Computed values

Compound  Symmetry  System  Theory  Remark  Result
orthorhombic TaPt  Pmma  -  r2SCAN  the magnetic order is undecided  highest magnetic moment on any atom 0.25 μB; magnetisation μ_0M 0.00 T; magnitude of the spin polarization at the Fermi level 0.00 %; energy change from FM to the most stable non-FM ordering -3 meV per magnetic atom
tetragonal Sr10Sb2Te7  I-4m2  -  an optimally tuned hybrid (PBE-based)  -  tuned short-range Hartree–Fock exchange fraction 36.7 %; WF spread Ω for the orbital used to tune the hybrid 4.03 Å²
rhombohedral KGdN2H2  R-3m  -  HSE06  the magnetic order is undecided  highest magnetic moment on any atom 6.93 μB; magnetisation μ_0M 0.00 T; energy change from FM to the most stable non-FM ordering -1 meV per magnetic atom
tetragonal LiZnGeVN4  I-4  -  r2SCAN+rVV10  -  B_0 149 GPa
trigonal Hf7Rh2B11  P-3m1  -  r2SCAN  -  V/N 11.2 Å³ per atom
tetragonal ZnAl2GeAs4  I-42m  -  DD-r2SCANH with spin-orbit coupling  -  calculated bandgap 1.57 eV
tetragonal Li3Ba5Ag2Te5F5  P-4  -  r2SCAN  -  optical dielectric constant calculated with r2SCAN 4.87
monoclinic Hf6Cd4Tl2N3  C2/m  (001) facet, slab: large  RPBE  relaxed again to a volume 11% larger than its try's  E_ad of O using RPBE 1.30 eV
trigonal Ti13C12Bi  P3m1  -  r2SCAN  -  total magnetic moment per atom 0.00 μB per atom
cubic TlCu2PSe3  P213  -  HSE06  -  calculated bandgap 1.82 eV
tetragonal Ti31N38  P-4m2  -  r2SCAN  -  V/N 11.4 Å³ per atom
triclinic CsTh2I5  P-1  -  r2SCAN+rVV10  -  fraction of the Wulff shape covered by the predominant {hkl} family 61 %; particle elongation (Gibbs–Wulff construction) 1.18
orthorhombic HfTaC  Pnma  helium interstitial  r2SCAN  -  interstitial helium binding energy -2.80 eV; excess volume of the cell with one added He atom over the pristine cell 3.3 Å³; ΔM_tot of the cell on adding one He atom 0.00 μB
monoclinic Sb4TeSe5  C2/m  (100) facet  r2SCAN+rVV10  -  specific surface energy 0.16 J m-2
cubic TaFeAs  F-43m  (110) facet, spin-paired calculation  r2SCAN  -  specific surface energy 2.43 J m-2
orthorhombic Zr5Pd4CuSn5  Imm2  -  r2SCAN  -  modulus of rigidity (G) 60 GPa; elastic modulus (E) 156 GPa